First-principles data

[r2SCAN meta-GGA] Ru substituting for Co at the coincidence interface of Si-terminated CoSi2(111) with N-terminated WC-type TaN(0001), one solute atom per 0.86 nm², matched at 7:12 surface cells, rotated by 10.9°, TaN strained by -2.2% and -2.2% (remark: not checked against measurements; an idealized interface, with no sites tried inside the TaN; a lower structure may exist; the clean interface may be only metastable): lowest segregation energy, referenced to a substitutional site in bulk CoSi2 (negative values favour segregation) = -1.15 eV